DFT results

formula & space group & system & experimental value & theory & remark & result \\
\hline
Ca₃GeO₅ & P4/ncc, no. 130 & - & - & r²SCAN+rVV10 & - & net magnetic moment 0.00 μB/atom \\
Be₃CdSe₄(110) surface & Pna2₁, no. 33 & - & - & r²SCAN+rVV10 & - & surface energy 0.57 J/m2 \\
SrGe6N8 & Imm2 & - & - & DFT-r2SCAN & - & volume 13.6 Å³/atom \\
V₂Ta₉S₂ & I4/mmm, no. 139 & - & - & DFT-r2SCAN & - & formation energy -0.31 eV/atom \\
Cu₂₄AsSe₆S₅ & P1, no. 1 & - & - & DFT-r2SCAN & - & volume 16.0 Å³/atom \\
TlBi4In6GaS18 & Pm & neutral S vacancy & - & HSE06+D3 & - & change of the net moment by a vacancy 0.00 μB \\
CaCdPd2Sn4O12 & Pmmm & interstitial H & - & the study of a defect in HSE06 (with r²SCAN+rVV10's lattice and size correction) & - & formation energy of interstitial H⁺ at the valence-band top, from H2 gas, by HSE06 0.79 eV \\
Al₂Fe₂Mn(100) surface & Cmmm, no. 65 & - & - & DFT-r2SCAN & on (100), next to Al, Fe and Mn & energy of N2's fragments side by side in r2SCAN -2.33 eV \\
Pt₇Ni₃B & Cmcm, no. 63 & - & - & DFT-r2SCAN & the magnetic order is undecided & net magnetic moment 0.35 μB/atom \\
Al₂BeLa₂O₇ & P4̄2₁m, no. 113 & - & - & DFT-HSE06 & - & theoretical least direct gap 6.34 eV \\
Li2Ba2Mg2Al2GeSiN8 & P1 & - & - & DFT-r2SCAN & - & theoretical least direct gap 2.98 eV \\
SmPaO4 & Fd-3m & - & - & DFT-r2SCAN & - & shear modulus 92 GPa; Young's modulus 239 GPa \\
Au₂Pd₃Ni₇(001) surface & P1̄, no. 2 & - & - & RPBE & on (001), next to Au and Ni & energy of O2's fragments side by side in RPBE -0.10 eV \\
Ca9Si4O16(O2) & P21/c & (100) surface & - & DFT-r2SCAN & - & ionization energy 3.65 eV \\
Nb3Cu2Bi2 & I4/mmm & - & - & DFT-r2SCAN & - & density 9.35 g/cm³; energy above competing phases 124 meV/atom; cohesive energy 4.45 eV/atom; states at Fermi level 0.56 per eV per atom \\
Nb₂Cd₄O₉(101̄2) surface & P3̄c1, no. 165 & - & - & DFT-r2SCAN & - & surface energy 0.96 J/m2 \\
La₃Sr₂BaTe₆ & P4̄m2, no. 115 & - & - & r²SCAN+rVV10 & - & surface energy of the lowest termination of the easiest face 0.44 J/m²; work function of the lowest termination of the easiest face 2.15 eV \\
CuGa2(SeO3)4 & P21/c & - & - & r²SCAN+U+rVV10 & - & shear modulus 20 GPa; Young's modulus 49 GPa \\
NiBa₃P₂ & Pnma, no. 62 & - & - & r²SCAN+rVV10 & - & net magnetic moment 0.00 μB/atom \\
Cu₂Ni₁₀Y₅ & Imm2, no. 44 & - & - & DFT-PBEsol & - & bulk modulus 124 GPa \\
PbB₂O₄ & Ama2, no. 40 & - & PbB2O4 (phase not stated): formation enthalpy = -1556 kJ/mol, or -2.304 eV/atom (298 K) & a learned potential, on a structure that the potential relaxed and DFT didn't & - & volume by a learned potential, on a structure that it relaxed and DFT didn't 9.74 Å³ per atom; formation energy by a learned potential, on a structure that it relaxed and DFT didn't -2.233 eV per atom; energy above rivals by a learned potential, on a structure that it relaxed and DFT didn't 96 meV per atom \\
orthorhombic TiCaO₃(012) surface & - & - & - & DFT-r2SCAN & - & surface energy 1.26 J/m2 \\
CuPt₂B₂ & P3̄m1, no. 164 & - & - & DFT-r2SCAN & - & volume 12.1 Å³/atom \\
Sc8HfB12N2F & R3m & - & - & DFT-PBEsol & - & density 4.74 g/cm³; energy above competing phases 25 meV/atom; states at Fermi level 0.28 per eV per atom \\